First-principles data

Formula & System & Method & Remark & Local moment on the Rh atom (charge +2, in its PAW sphere) [μB] & Local moment on the Rh atom (charge +1, in its PAW sphere) [μB] & Local moment on the Rh atom (charge 0, in its PAW sphere) [μB] & Local moment on the Rh atom (charge -1, in its PAW sphere) [μB] \\
\hline
magnesium aluminate spinel & $\mathrm{Rh_{Mg}}$ & r²SCAN & the spin is unsure & 0.68 & 1.46 & 2.29 & 1.65 \\